* InN3ScY (space group I4mm): PBEsol calculated E_gap 0.57 eV
* In2AlAsSb2 (space group I-4m2): PBEsol (remark: doubtful: the gap is so narrow that the bands may be crossed or inverted) calculated E_g (direct) 0.033 eV
* magnesium oxide (space group P42/mnm), at the lattice parameters of ZnO: PET-OMat-S (machine-learned potential) Voigt–Reuss–Hill shear modulus 43.36 GPa, Hill Young's modulus E_H 113.9 GPa, elastic stiffness coefficient c11 128.2 GPa, elastic stiffness coefficient c12 83.54 GPa, elastic stiffness coefficient c13 76.56 GPa, elastic stiffness coefficient c33 197.0 GPa [observed: unstrained MgO (Fm-3m): Young's modulus = 300 GPa (298 K); unstrained MgO (periclase, Fm-3m): shear modulus = 129.4 GPa]
* LiLaF4 (space group P-6m2): PBEsol calculated E_gap 5.35 eV